Compound, Space group, Case, Method, Remark, Surface energy [J/m²]
Si4 Tc1 V1, "P2_1/m, No. 11", (102) surface, DFT-r2SCAN, -, 2.1
Bi17 Gd1 S1 Se18 Te17, "Cm, No. 8", (010) surface, r²SCAN+rVV10, -, 0.4
Ta5SeS2, P4mm, (001) surface, r²SCAN+D4, -, 0.2
Hg2 In1 Na1 S4, "I-42m, No. 121", (001) surface, r²SCAN+rVV10, -, 0.3
Hf1 Mn1 O3, "R3c, No. 161", (01-15) surface, DFT-r2SCAN, may be polar, 1.6
Hf1 Ni1 O6 Y2, "P2_1/c, No. 14", (112) surface, r²SCAN+U, -, 1.4
YCu4Au, F-43m, (110) surface, DFT-r2SCAN, -, 1.6
Al2 Mg12 Zn7, "Cmmm, No. 65", (112) surface, DFT-r2SCAN, -, 0.8
Mg1 Nb2 O4, "Pnnm, No. 58", (101) surface, DFT-r2SCAN, -, 1.8
Ca4Nb2O9, P21/c, (001) surface, DFT-r2SCAN, -, 1.0
Bi2 Cu3 La1 O3 S3, "Pmmn, No. 59", (201) surface, DFT-r2SCAN, -, 0.6
Ir1 Ni2 Ta1, "Cmcm, No. 63", "(010) surface, NM calculation", DFT-r2SCAN, -, 2.6
Al15 Ge1 S16 Te8, "Cm, No. 8", (100) surface, r²SCAN+rVV10, perhaps lowered by a distortion, 0.6
Ba1 Ni1 P1, "Cmce, No. 64", "(100) surface, NM calculation", DFT-r2SCAN, -, 0.6
Cu1 O6 Y3, "P-1, No. 2", (1-10) surface, DFT-r2SCAN, -, 1.0
RePt2, P-3m1, (0001) surface, r²SCAN+rVV10, -, 2.1
Al2 Fe5 Ge1, "P4/nmm, No. 129", (114) surface, DFT-r2SCAN, -, 1.6
As1 Si3 Ta2, "Cmcm, No. 63", (010) surface, DFT-r2SCAN, -, 0.8
Ga2 Ir1 La6, "P-62m, No. 189", (10-10) surface, DFT-r2SCAN, -, 0.8
Ag4 Al3 Cd2, "R3m, No. 160", (0001) surface, DFT-r2SCAN, -, 0.5
B2 C1 S2 Zr3, "P3m1, No. 156", (0001) surface, DFT-r2SCAN, -, 0.0
Ag7 Au1 N16 P8, "P-4, No. 81", (210) surface, DFT-r2SCAN, may be polar, 1.6
Ni3 Te1, "P6_3/mmc, No. 194", (21-31) surface, r²SCAN+rVV10, -, 0.8
TiSiAs, P4/nmm, (001) surface, DFT-r2SCAN, -, 0.8
Lu2PtGe6, C2/m, (001) surface, DFT-r2SCAN, -, 1.0
Ca17 Cu1 Mo5 O36 Re1, "P1, No. 1", (1-12) surface, DFT-r2SCAN, -, 1.0
Ac2 Cs1 Sb2 Te2 Y1, "R-3m, No. 166", (0001) surface, r²SCAN+rVV10, may be polar, 0.8
B3 Ba3 F1 O9 Zn2, "Pnma, No. 62", (011) surface, DFT-r2SCAN, -, 0.8
normal spinel magnesium orthostannate, -, (311) surface, DFT-r2SCAN, -, 1.8
Mo1 V1, "Pm-3m, No. 221", (211) surface, DFT-PBEsol, -, 3.2
BaNi2P4, Immm, "(121) surface, no spin", DFT-r2SCAN, -, 0.7
As4 Mg1 Sc4 Te1, "P4/nmm, No. 129", (001) surface, r²SCAN+rVV10, -, 0.2